{"compound": "HfS2", "space_group": "P-3m1", "system": "cleavage on the (0001) plane, 1T polytype, cut between atomic planes 3.00 Å apart, with S outermost on both sides", "method": "r2SCAN+rVV10", "rigid decohesion energy at an opening of 0.15 Å [J/m²]": 0.006, "rigid decohesion energy at an opening of 0.3 Å [J/m²]": 0.022, "rigid decohesion energy at an opening of 0.45 Å [J/m²]": 0.042, "rigid decohesion energy at an opening of 0.6 Å [J/m²]": 0.064, "rigid decohesion energy at an opening of 0.65 Å [J/m²]": 0.072, "rigid decohesion energy at an opening of 0.8 Å [J/m²]": 0.094}
{"compound": "Ru", "space_group": "No. 194", "system": "cleavage fracture on a (0001) plane decorated with Ge_Ru substitutional defects, Ge coverage 3.95 atoms nm⁻² or 1 per 4 primitive 1×1 cells, no net cell charge, cleavage through a 2.13 Å interlayer gap", "method": "r²SCAN", "remark": "r2SCAN probably overstates the clean faces' magnetism", "rigid decohesion energy at an opening of 0.25 Å [J/m²]": 0.428, "rigid decohesion energy at an opening of 0.45 Å [J/m²]": 1.069, "rigid decohesion energy at an opening of 0.65 Å [J/m²]": 1.727, "rigid decohesion energy at an opening of 0.9 Å [J/m²]": 2.479, "rigid decohesion energy at an opening of 1.4 Å [J/m²]": 3.585, "rigid decohesion energy at an opening of 2.2 Å [J/m²]": 4.438}
{"compound": "Cu", "space_group": "Fm-3m", "system": "cleavage through a sheet of Mo on Cu sites in the (100) plane, 3.92 Mo per nm² or 1 per 4 primitive cells of the plane, neutral cell, cut between atomic planes 1.79 Å apart", "method": "r²SCAN", "rigid decohesion energy at an opening of 2.2 Å [J/m²]": 3.423, "energy per unit area to pull the two halves far apart without relaxation [J/m²]": 3.791}
{"compound": "Zr", "space_group": "P63/mmc", "system": "cleavage on the (10-11) plane, cut between atomic planes 2.06 Å apart", "method": "r²SCAN", "remark": "r2SCAN probably overstates the clean faces' magnetism", "rigid decohesion energy at an opening of 1.05 Å [J/m²]": 1.262, "rigid decohesion energy at an opening of 1.4 Å [J/m²]": 1.777, "rigid decohesion energy at an opening of 1.9 Å [J/m²]": 2.386, "rigid decohesion energy at an opening of 2.6 Å [J/m²]": 2.970, "rigid decohesion energy at an opening of 3.6 Å [J/m²]": 3.369, "energy per unit area to pull the two halves far apart without relaxation [J/m²]": 3.517}
{"compound": "Ge", "space_group": "No. 227", "system": "cleavage fracture on a (100) plane decorated with Si_Ge substitutional defects, Si coverage 1.55 atoms nm⁻² or 1 per 4 primitive 1×1 cells, no net cell charge, cleavage through a 1.42 Å interlayer gap", "method": "r²SCAN", "rigid decohesion energy at an opening of 2.2 Å [J/m²]": 3.255, "energy per unit area to pull the two halves far apart without relaxation [J/m²]": 3.554}
{"compound": "V", "space_group": "Im-3m", "system": "cleavage on the (100) plane, cut between atomic planes 1.49 Å apart", "method": "r²SCAN", "remark": "r2SCAN probably overstates the clean faces' magnetism", "rigid decohesion energy at an opening of 0.15 Å [J/m²]": 0.111, "rigid decohesion energy at an opening of 0.3 Å [J/m²]": 0.398, "rigid decohesion energy at an opening of 0.45 Å [J/m²]": 0.753, "rigid decohesion energy at an opening of 0.6 Å [J/m²]": 1.144, "rigid decohesion energy at an opening of 0.8 Å [J/m²]": 1.666, "rigid decohesion energy at an opening of 0.84 Å [J/m²]": 1.771}
{"compound": "TiN", "space_group": "Fm-3m", "system": "cleavage through a sheet of Sc on Ti sites in the (100) plane, 2.79 Sc per nm² or 1 per 4 primitive cells of the plane, neutral cell, cut between atomic planes 2.12 Å apart, with Ti and N outermost on both sides", "method": "r²SCAN", "rigid decohesion energy at an opening of 0.25 Å [J/m²]": 0.449, "rigid decohesion energy at an opening of 0.39 Å [J/m²]": 0.861, "rigid decohesion energy at an opening of 0.45 Å [J/m²]": 1.042, "rigid decohesion energy at an opening of 0.65 Å [J/m²]": 1.607, "rigid decohesion energy at an opening of 0.9 Å [J/m²]": 2.176, "rigid decohesion energy at an opening of 1.4 Å [J/m²]": 2.821}